DFT results

Pca2_1 Hf₀.₅Zr₀.₅O₂ (101) slab in vacuum (8 cation layers), P ∥ c, alternating Hf/Zr planes, 1 NH₃(ads)/37 Å² on each face
functional: r2SCAN+rVV10
remark: not checked against measurements; it may have no barrier to the lower form; only metastable
mean bond length of NH2 bound to 1 cation (at the polarization's negative face): 2.05 Å
mean Bader charge of NH2 bound to 1 cation (at the polarization's negative face): -0.57 e
mean bond length of O bound to 3 cations (at the polarization's negative face): 2.10 Å
mean Bader charge of O bound to 3 cations (at the polarization's negative face): -1.31 e
mean bond length of OH bound to 1 cation (at the polarization's negative face): 1.95 Å
mean Bader charge of OH bound to 1 cation (at the polarization's negative face): -0.65 e